Simulation summary

eta-Ti3N2, at 5 GPa; DFT (r2SCAN); lowest zone-center optical phonon frequency (negative if imaginary): 159.1 cm⁻¹
RaAuSeF (space group P4/nmm); hybrid DFT (HSE06); lowest zone-center optical phonon frequency (negative if imaginary): -55.27 cm⁻¹